- MgCr2O4 in Cmc21, -1% [001] uniaxial strain: PBE net spin moment 0.00 μB per atom
- Pb2Si4CGe5 in P3m1, at 6 gigapascals: LDA DOS within ~0.4 eV of E_F 0.371 states/eV per atom
- L12 Ag3In, at 5 gigapascals: CHGNet 0.3.0 (machine-learned potential) (remark: without LO-TO splitting) ω_max(Γ) 132 cm⁻¹
- B2 ScMg: LDA cell volume per atom 21.6 A^3/atom
- Hf4ZrN5 in R-3m, +3% biaxial strain parallel to (010): PET-OMAD-S (machine-learned potential) ΔE vs. the undeformed cell 29.37 meV per atom, average of the two in-plane principal stresses (tension taken as positive) 13.02 GPa
- GeSi5N8 in R-3m: r2SCAN cell volume per atom 8.6 A^3/atom
- ZnTiCO in R3m: r2SCAN enthalpy of formation -0.95 eV/atom
- Ge3Si in C2/m: PBEsol a-axis length 7.944 angstrom, b-axis lattice constant 7.949 angstrom, lattice parameter c 6.878 angstrom, density 4.604 g cm⁻³, mean nearest-neighbor separation 2.399 angstrom, β angle of the conventional unit cell 125.2 degrees